Simulation summary

Q: What does transition-state theory on ωB97M-V//r²SCAN+rVV10 give for GaCl3 adsorbed on a full inhibitor layer of (dimethylamino)trimethylsilane (bound by SiMe3(NMe2) + H* → SiC3H9* + C2H7N; 2.5 per nm²) on amorphous HfO₂ with 6.7×10¹⁴ OH/cm² (lateral cell area 1.19 nm², under 10 Pa of gas) (remark: not checked against measurements; one patch of a glass that a learned potential made; with estimated vibrations)?
A: The common logarithm of the fraction of sites occupied by the intact molecule at equilibrium at 250 °C, disregarding reactions is 0.0.

Task: estimate the transition-state theory on r²SCAN+rVV10 result for (cyclopentadienyl)tris(dimethylamido)zirconium adsorbed on a full inhibitor layer of butanethiol (bound by BuSH → C4H9S* + ½ H2; 5.6 per nm²) on clean TiN(100) surface (lateral cell area 1.78 nm², under 10 Pa of gas) (remark: not checked against measurements; the reference layer relaxed to a lower form; with estimated vibrations).
Answer: common logarithm of the fraction of sites occupied by the intact molecule at equilibrium at 250 °C, disregarding reactions -10.6